Calculations on C10H6Cl2N4 (P-1) with optB88-vdW yield a computed Eg (direct) of 1.799 eV.

Calculations on Pt5Co (P4/mmm) with EAM (force field) yield a volume of 14 Å³ per atom.

Calculations on ZnSr3S4 (P4/mmm) with mBEEF yield an effective mass of electrons of 0.33 mₑ.

As measured, unstrained Bi2Se3 (tetradymite, R-3m) has a band gap of 0.27 eV (298 K). With rev-vdW-DF2, we obtain for rhombohedral Bi2Se3 (uniaxially strained by +3% along [1-100], zero transverse strain) (remark: doubtful: the gap is so narrow that the bands may be crossed or inverted) a computed band gap Eg of 0.1 eV.

Calculations on HgCd5S3Se3 (P3m1) with GGA-PBEsol yield an E_form of -0.5 eV/atom.

With r²SCAN, we obtain for Zn2Ag3CuSi2S8 (P1) (uniaxially strained by +1% along [010]) an effective mass of electrons of 0.23 mₑ.

With r²SCAN, we obtain for SnGa3Zn4Sr2 (P-4m2) (-2.4% (110) biaxial strain) a unit cell dimension a of 4.393 Å, a unit-cell parameter c of 10.68 Å, a density ρ of 6.164 g/cm³, a mean nearest-neighbor separation of 2.691 Å, a shortest Sr–neighbor distance in the first coordination shell of 3.273 Å and a distance from strontium to the furthest atom in its first coordination sphere of 3.541 Å.

Calculations on L10 PdMn with r²SCAN yield a net magnetic moment μ of 0.0 μ_B/atom.